First-principles data

Formula; Symmetry; Functional; Width of hyperbolic range [eV]; Mean interband ε2 from 800 to 2500 nm
Bi2Sn5In2; #12; r2SCAN+rVV10; 0.00; 92
Zn7Ir3; #12; r2SCAN; 0.00; 34
Rh6MgY5; #71; r2SCAN; 0.00; 39
Y3Sb2S; Immm; r2SCAN+rVV10; 0.00; 3.6
ordered Cu3In0.5Ga0.5; #25; r2SCAN; 0.00; 21
In4Mg6Ca; #187; r2SCAN; 0.00; 50
Mg3Ni6Si5; Pmmn; r2SCAN; 0.00; 38
Pd4ScLa2Si3; #115; r2SCAN; 0.00; 33